DFT results

r²SCAN molecular dynamics gives the recoil ejection of O from the surface of initially bare cubic TaN(100), then modified (N replaced by O: 7.8 per nm²) (outermost O atom with 2 O-Ta bonds to the surface, recoil along the outward surface normal, 0.77 nm² cell, 0 K) (remark: not checked against measurements) an outward kinetic energy left to the O once it has escaped (estimated after a recoil of 9.367 eV) of 0.37 eV and an outward kinetic energy left to the O once it has escaped (estimated after a recoil of 12.5 eV) of 3.54 eV.
r²SCAN molecular dynamics gives the recoil ejection of O from the surface of pristine Ge(100) in the p(2×2) buckled-dimer reconstruction after an uptake of 1.6 O atoms nm⁻² (O recoil perpendicular to and away from the surface, site 0.10 Å below the outermost atom, 2 O–Ge surface bonds, cell area 1.28 nm², 0 K) (remark: not checked against measurements) an outward kinetic energy left to the O once it has escaped (estimated after a recoil of 7.325 eV) of 0.57 eV and an outward kinetic energy left to the O once it has escaped (estimated after a recoil of 8.903 eV) of 2.37 eV.